Simulation summary

Task: estimate the DFT-r2SCAN result for a (10$\bar{1}$1)-oriented rhombohedral Ta$_2$Nb$_2$C$_3$ surface (R$\bar{3}$m, #166) (t$_{film}$ = 10.7 Å) (remark: doubtful: the cells may differ in a second way, such as a distortion that only some of them made, so their differences needn't come from the stated change).
Answer: γ$_{surf}$ 3.0 J m-2

Q: What does optPBE-vdW give for LaAg3Zn2 (P63/mmc)?
A: The DOS within ~0.4 eV of E$_F$ is 0.490 states/eV per atom.

Q: What does DFT-r2SCAN give for a (001)-oriented film of Hf$_2$IrPd (ca. 9 Å thick, in the ordered crystal's own setting, outermost Ir sites occupied by Ni)?
A: The DOS within ~0.2 eV of E$_F$ is 0.802 states/eV per atom.

Task: estimate the DFT-HSE06 result for a (100)-oriented tetragonal LuAgTe$_2$ surface (P$\bar{4}$2$_1$m, #113) (t$_{film}$ = 3.4 Å).
Answer: γ$_{surf}$ 0.5 J m-2

Task: estimate the PET-OMat-S (machine-learned potential) result for an isolated sheet of orthorhombic WSeTe (Pmmn, #59) (1-layer-thick film) (remark: doubtful: it includes the strain energy of another functional's geometry).
Answer: E$_f$ -0.3 eV atom⁻¹

Task: estimate the optPBE-vdW result for the (001) surface of Mn3Co2 (C2/c) (5.8 Å film) (remark: doubtful).
Answer: DOS within ~0.2 eV of E$_F$ 1.384 states/eV per atom, spin polarisation of the electronic states near the Fermi level -11.37 % and maximum site-projected spin moment 3.186 μ_B

Task: estimate the PET-OMat-S (machine-learned potential) result for a neutral copper-on-sulfur antisite (next to 3 Cr and 1 Cu) in cubic CuGaCr$_4$S$_8$ (F$\bar{4}$3m, #216) (28-atom host supercell, chemical potentials taken from the elemental phases) (remark: not the ground state).
Answer: formation energy E$_f$ 3.1 eV

Task: estimate the HSEsol result for TaV3Pt4 (Fmm2).
Answer: calculated electronic band gap 0.0 eV